Computed values

Within PBEsol, AlGa3N4(010) [#8] (d_slab = 4.7 Å) is found to have a VBM depth below vacuum of 5.58 eV.
Within PBE0@PBE, InAl2N3(110) [#36] (d_slab = 14.7 Å) is found to have a VBM depth below vacuum of 6.61 eV.
ZnHgSeTe(11-20) [#160] (d_slab = 6.6 Å) was studied in PBE, where its VBM depth below vacuum equals 5.31 eV.
SrCaSbI(110) [#123] (d_slab = 6.6 Å) was studied in PBEsol, where its VBM depth below vacuum equals 3.93 eV.